Computed values

Within DFT (r2SCAN), Hf₂MoB₂ in Immm is found to have a shortest B–B distance of 1.82 angstrom, a nearest-neighbour Mo–B distance of 2.37 angstrom and a nearest-neighbour Hf–B distance of 2.53 angstrom.

CsLiAgCl3 in Cmcm was studied in r²SCAN+rVV10, where its nearest-neighbour Li–Cl distance equals 2.32 angstrom, its nearest-neighbour Ag–Cl distance equals 2.55 angstrom and its nearest-neighbour Cs–Cl distance equals 3.53 angstrom.

Within DFT (r2SCAN), stillwellite-type NdSiBO₅ in P3₁ is found to have a nearest-neighbour B–O distance of 1.44 angstrom, a nearest-neighbour Si–O distance of 1.60 angstrom and a nearest-neighbour Nd–O distance of 2.39 angstrom.

Within r²SCAN+rVV10, AuCu3-type LaBi₃ is found to have a nearest-neighbour La–Bi distance of 3.52 angstrom.

Rb₂LiCoBr₆ in P3̄m1 was studied in r²SCAN+U+rVV10, where its nearest-neighbour Co–Br distance equals 2.54 angstrom, its nearest-neighbour Li–Br distance equals 2.66 angstrom and its nearest-neighbour Rb–Br distance equals 3.64 angstrom.

Cs₃Rb₃NiF₈ in R3̄m was studied in r²SCAN+U, where its nearest-neighbour Ni–F distance equals 2.07 angstrom, its nearest-neighbour Rb–F distance equals 2.74 angstrom and its nearest-neighbour Cs–F distance equals 2.90 angstrom.

Within DFT (r2SCAN), Sc₂Pd₂In in P4/mbm is found to have a nearest-neighbour Sc–Pd distance of 2.71 angstrom and a nearest-neighbour Pd–In distance of 2.95 angstrom.

CsLiUP₂S₈ in R3̄c was studied in r²SCAN+rVV10, where its nearest-neighbour P–S distance equals 2.03 angstrom, its nearest-neighbour Li–S distance equals 2.57 angstrom, its nearest-neighbour U–S distance equals 2.76 angstrom and its nearest-neighbour Cs–S distance equals 3.47 angstrom.

Ir2VSi in P4/mmm was studied in DFT (r2SCAN), where its nearest-neighbour Ir–Si distance equals 2.48 angstrom and its nearest-neighbour Ir–V distance equals 2.77 angstrom.

Within DFT (r2SCAN), Sr3Ag8 in Immm is found to have a shortest Ag–Ag distance of 2.72 angstrom and a nearest-neighbour Sr–Ag distance of 3.36 angstrom.

Within r²SCAN+rVV10, CsRb₂ScCl₆ in P2₁/c is found to have a nearest-neighbour Sc–Cl distance of 2.49 angstrom, a nearest-neighbour Rb–Cl distance of 3.20 angstrom and a nearest-neighbour Cs–Cl distance of 3.32 angstrom.

K₃NdP₂S₈ in P2₁/c was studied in r²SCAN+rVV10, where its nearest-neighbour P–S distance equals 2.00 angstrom, its nearest-neighbour Nd–S distance equals 2.86 angstrom and its nearest-neighbour K–S distance equals 3.12 angstrom.

Ba₁₆Nb₅N₁₉ in P1̄ was studied in DFT (r2SCAN), where its nearest-neighbour Nb–N distance equals 1.92 angstrom and its nearest-neighbour Ba–N distance equals 2.58 angstrom.

Within DFT (r2SCAN), Zr2NbIn in P4/mmm is found to have a nearest-neighbour Zr–In distance of 3.05 angstrom and a nearest-neighbour Zr–Nb distance of 3.05 angstrom.

La₆As₂PS₃ in C2/m was studied in r²SCAN+rVV10, where its nearest-neighbour La–P distance equals 2.97 angstrom, its nearest-neighbour La–S distance equals 2.99 angstrom and its nearest-neighbour La–As distance equals 3.01 angstrom.

SrAlSi₅O₂N₇ in P1 was studied in DFT (r2SCAN), where its nearest-neighbour Si–O distance equals 1.62 angstrom, its nearest-neighbour Si–N distance equals 1.68 angstrom, its nearest-neighbour Al–O distance equals 1.78 angstrom and its nearest-neighbour Sr–N distance equals 2.52 angstrom.